Calculated properties

We ran r2SCAN on La6CoRh2Pt [R3] and found that its absorptive part of the interband relative permittivity at 0.5 eV is 52, its absorptive part of the interband relative permittivity at 0.75 eV is 39, its absorptive part of the interband relative permittivity at 1 eV is 35, its absorptive part of the interband relative permittivity at 1.25 eV is 28, its absorptive part of the interband relative permittivity at 1.5 eV is 25 and its absorptive part of the interband relative permittivity at 2 eV is 18.

When Ni$_2$Cu$_3$In [P6/mmm, #191] is calculated with r2SCAN, the absorptive part of the interband relative permittivity at 3 eV is 11 and the absorptive part of the interband relative permittivity at 5 eV is 8.5.

We ran r2SCAN on Ru$_2$Si [I4/mmm, #139] and found that its absorptive part of the interband relative permittivity at 3 eV is 17 and its absorptive part of the interband relative permittivity at 5 eV is 8.6.

We ran r2SCAN on Ca2Au3Zn4Al [P-4m2] and found that its absorptive part of the interband relative permittivity at 3 eV is 4.9 and its absorptive part of the interband relative permittivity at 5 eV is 5.6.

When LaAu$_2$Zn$_5$ [Immm, #71] is calculated with r2SCAN, the absorptive part of the interband relative permittivity at 0.5 eV is 70, the absorptive part of the interband relative permittivity at 0.75 eV is 47, the absorptive part of the interband relative permittivity at 1 eV is 39, the absorptive part of the interband relative permittivity at 1.25 eV is 31, the absorptive part of the interband relative permittivity at 1.5 eV is 29 and the absorptive part of the interband relative permittivity at 2 eV is 19.

We ran r²SCAN+rVV10 on SnSb$_2$Te$_3$ [P-3m1, #164] and found that its absorptive part of the interband relative permittivity at 3 eV is 19 and its absorptive part of the interband relative permittivity at 5 eV is 4.2.

When Zr$_2$AuIn [P4/mmm, #123] is calculated with r2SCAN, the absorptive part of the interband relative permittivity at 0.5 eV is 64, the absorptive part of the interband relative permittivity at 0.75 eV is 45, the absorptive part of the interband relative permittivity at 1 eV is 38, the absorptive part of the interband relative permittivity at 1.25 eV is 27, the absorptive part of the interband relative permittivity at 1.5 eV is 20 and the absorptive part of the interband relative permittivity at 2 eV is 12.

We ran r2SCAN on Y$_2$Ni$_3$PtGa$_4$ [P-4m2, #115] and found that its absorptive part of the interband relative permittivity at 3 eV is 9.2 and its absorptive part of the interband relative permittivity at 5 eV is 7.4.

We ran r2SCAN on AgAu$_3$Zn$_8$ [Fmmm, #69] and found that its absorptive part of the interband relative permittivity at 3 eV is 9.4 and its absorptive part of the interband relative permittivity at 5 eV is 4.2.

When Ba$_2$Sn$_3$ [Cmce, #64] is calculated with r2SCAN, the absorptive part of the interband relative permittivity at 3 eV is 11 and the absorptive part of the interband relative permittivity at 5 eV is 5.8.

We ran r²SCAN+rVV10 on CaYIn2Te4 [P2/m] and found that its absorptive part of the interband relative permittivity at 3 eV is 9.2 and its absorptive part of the interband relative permittivity at 5 eV is 12.

When Sc$_6$SiAs$_2$Se$_3$ [C2/m, #12] is calculated with r2SCAN, the absorptive part of the interband relative permittivity at 3 eV is 8.9 and the absorptive part of the interband relative permittivity at 5 eV is 8.8.

When Ba$_2$Zn$_2$Al [C2/m, #12] is calculated with r2SCAN, the absorptive part of the interband relative permittivity at 3 eV is 8.9 and the absorptive part of the interband relative permittivity at 5 eV is 3.8.

When PtInGa [Pnma, #62] is calculated with r2SCAN, the absorptive part of the interband relative permittivity at 0.5 eV is 46, the absorptive part of the interband relative permittivity at 0.75 eV is 29, the absorptive part of the interband relative permittivity at 1 eV is 25, the absorptive part of the interband relative permittivity at 1.25 eV is 18, the absorptive part of the interband relative permittivity at 1.5 eV is 10 and the absorptive part of the interband relative permittivity at 2 eV is 5.6.

We ran r2SCAN on indium triphosphide [R-3m, #166] and found that its absorptive part of the interband relative permittivity at 0.5 eV is 1.6, its absorptive part of the interband relative permittivity at 0.75 eV is 0.54, its absorptive part of the interband relative permittivity at 1 eV is 1.0, its absorptive part of the interband relative permittivity at 1.25 eV is 4.1, its absorptive part of the interband relative permittivity at 1.5 eV is 4.5 and its absorptive part of the interband relative permittivity at 2 eV is 19.

When WPt$_2$Cu [P4/mmm, #123] is calculated with r2SCAN, the absorptive part of the interband relative permittivity at 0.5 eV is 54, the absorptive part of the interband relative permittivity at 0.75 eV is 47, the absorptive part of the interband relative permittivity at 1 eV is 40, the absorptive part of the interband relative permittivity at 1.25 eV is 37, the absorptive part of the interband relative permittivity at 1.5 eV is 40 and the absorptive part of the interband relative permittivity at 2 eV is 24.